formula & space group & system & functional & result \\
\hline
hexagonal ZnPtNb & P-6m2 & - & r²SCAN & mass density 12.73 g/cm3; nearest-neighbor distance averaged over all atoms 2.610 Å; length of lattice vector a 4.392 Å; lattice parameter c 2.759 Å; mean bond length between the Pt site and its 11 nearest neighbours 2.768 Å \\
cubic ordered Sr0.25Ca0.75Se & Pm-3m & - & PBEsol & mass density 4.106 g/cm3; nearest-neighbor distance averaged over all atoms 2.980 Å; length of lattice vector a 5.961 Å; average distance from Sr to its 6 nearest neighbors 2.980 Å; average distance from Ca to its 6 nearest neighbors 2.980 Å \\
Ba2GaTaO6 & P4/mmm & - & r²SCAN & mass density 7.754 g/cm3; nearest-neighbor distance averaged over all atoms 2.144 Å; length of lattice vector a 4.026 Å; lattice parameter c 8.210 Å; mean bond length between the Ga site and its 6 nearest neighbours 2.055 Å \\
monoclinic Al3BN2P2 & Pm & - & r²SCAN & mass density 2.876 g/cm3; nearest-neighbor distance averaged over all atoms 1.861 Å; length of lattice vector a 5.460 Å; b-axis length 3.288 Å; lattice parameter c 5.845 Å; cell angle beta (conventional cell) 90.19 ° \\
MgS2 & R-3m & - & r²SCAN & mass density 2.385 g/cm3; nearest-neighbor distance averaged over all atoms 2.257 Å; length of lattice vector a 3.943 Å; lattice parameter c 13.72 Å; mean bond length between the Mg site and its 8 nearest neighbours 2.930 Å \\
trigonal Sr2SI2 & P-3m1 & - & HSE06+D3 & mass density 4.058 g/cm3; nearest-neighbor distance averaged over all atoms 3.140 Å; length of lattice vector a 4.477 Å; lattice parameter c 10.87 Å; mean bond length between the S site and its 6 nearest neighbours 3.079 Å \\
hexagonal GaNi2Ge & P63/mmc & - & r²SCAN & mass density 8.399 g/cm3; nearest-neighbor distance averaged over all atoms 2.413 Å; length of lattice vector a 4.004 Å; lattice parameter c 7.397 Å; mean bond length between the Ge site and its 8 nearest neighbours 2.581 Å \\
BaCaLi2Zn2 & P-3m1 & - & r²SCAN & mass density 3.244 g/cm3; nearest-neighbor distance averaged over all atoms 3.049 Å; length of lattice vector a 4.946 Å; lattice parameter c 7.783 Å; mean bond length between the Li site and its 3 nearest neighbours 2.850 Å \\
cubic PtBe5 & F-43m & biaxially strained by -1.2% in the (001) plane & r²SCAN & mass density 7.682 g/cm3; nearest-neighbor distance averaged over all atoms 2.197 Å; smallest first-neighbour distance of beryllium 2.073 Å; longest Be–neighbour distance in the first coordination sphere 2.564 Å; (001) out-of-plane strain 0.308 % \\
tetragonal Tl2CuAgTe4 & I-4 & - & r²SCAN & mass density 6.789 g/cm3; nearest-neighbor distance averaged over all atoms 2.685 Å; length of lattice vector a 6.409 Å; lattice parameter c 12.99 Å; mean bond length between the Tl site and its 4 nearest neighbours 2.910 Å \\
Sr2Fe2MnCoSi4 & C222 & - & PBEsol & mass density 5.228 g/cm3; nearest-neighbor distance averaged over all atoms 2.438 Å; length of lattice vector a 5.626 Å; b-axis length 10.29 Å; lattice parameter c 5.631 Å; average distance from Co to its 4 nearest neighbors 2.244 Å \\
monoclinic AlScB2N4 & Pm & - & r²SCAN & mass density 3.518 g/cm3; nearest-neighbor distance averaged over all atoms 1.679 Å; length of lattice vector a 4.549 Å; b-axis length 2.921 Å; lattice parameter c 5.314 Å; cell angle beta (conventional cell) 90.49 ° \\
tetragonal Al2Pd2VTa & P-4m2 & - & r²SCAN & mass density 7.940 g/cm3; nearest-neighbor distance averaged over all atoms 2.561 Å; length of lattice vector a 4.196 Å; lattice parameter c 5.923 Å; mean bond length between the Pd site and its 8 nearest neighbours 2.568 Å \\
trigonal In3NPSb & P3m1 & - & PBEsol & mass density 5.793 g/cm3; nearest-neighbor distance averaged over all atoms 2.405 Å; length of lattice vector a 4.025 Å; lattice parameter c 10.44 Å; mean distance between the In site and its first-shell neighbors 2.499 Å \\
monoclinic Pt2ZrS2Se4 & C2/m & - & r2SCAN+rVV10 & mass density 7.212 g/cm3; nearest-neighbor distance averaged over all atoms 2.480 Å; length of lattice vector a 13.90 Å; b-axis length 3.679 Å; lattice parameter c 8.049 Å; cell angle beta (conventional cell) 105.5 ° \\
orthorhombic ordered Sn0.625Si0.375 & Amm2 & - & r²SCAN & mass density 4.847 g/cm3; nearest-neighbor distance averaged over all atoms 2.579 Å; length of lattice vector a 4.348 Å; b-axis length 8.632 Å; lattice parameter c 12.37 Å; mean bond length between the Sn site and its 4 nearest neighbours 2.720 Å \\
ScLa & P-3m1 & - & r²SCAN & mass density 4.963 g/cm3; nearest-neighbor distance averaged over all atoms 3.334 Å; length of lattice vector a 3.517 Å; lattice parameter c 11.49 Å; mean bond length between the Sc site and its 12 nearest neighbours 3.425 Å \\
rhombohedral Zn3Cu2 & R-3m & - & r²SCAN & mass density 8.439 g/cm3; nearest-neighbor distance averaged over all atoms 2.519 Å; length of lattice vector a 4.148 Å; lattice parameter c 12.81 Å; mean bond length between the Cu site and its 14 nearest neighbours 2.716 Å \\
V8CrW3 & C2/m & - & PBEsol & mass density 10.36 g/cm3; nearest-neighbor distance averaged over all atoms 2.535 Å; length of lattice vector a 8.632 Å; b-axis length 6.011 Å; lattice parameter c 6.606 Å; cell angle beta (conventional cell) 108.9 ° \\
orthorhombic PtAg5 & Cmmm & - & r²SCAN & mass density 12.08 g/cm3; nearest-neighbor distance averaged over all atoms 2.854 Å; length of lattice vector a 4.092 Å; b-axis length 12.15 Å; lattice parameter c 4.063 Å; mean bond length between the Ag site and its 12 nearest neighbours 2.878 Å \\
rhombohedral Ga2In2P3Sb & R3m & - & r²SCAN & mass density 4.823 g/cm3; nearest-neighbor distance averaged over all atoms 2.487 Å; length of lattice vector a 4.139 Å; lattice parameter c 40.64 Å; mean bond length between the P site and its 4 nearest neighbours 2.517 Å \\
rhombohedral HgHfSe2 & R-3m & - & r²SCAN & mass density 7.143 g/cm3; nearest-neighbor distance averaged over all atoms 2.896 Å; length of lattice vector a 3.741 Å; lattice parameter c 30.91 Å; mean bond length between the Se site and its 3 nearest neighbours 2.664 Å \\
tetragonal InPdMg4 & I422 & - & r²SCAN & mass density 4.217 g/cm3; nearest-neighbor distance averaged over all atoms 2.828 Å; length of lattice vector a 6.811 Å; lattice parameter c 5.407 Å; mean bond length between the In site and its 10 nearest neighbours 2.853 Å \\
monoclinic Bi2Rh2SeS & P21 & - & HSE06 & mass density 10.14 g/cm3; nearest-neighbor distance averaged over all atoms 2.536 Å; length of lattice vector a 6.219 Å; b-axis length 6.220 Å; lattice parameter c 6.222 Å; cell angle beta (conventional cell) 90.66 ° \\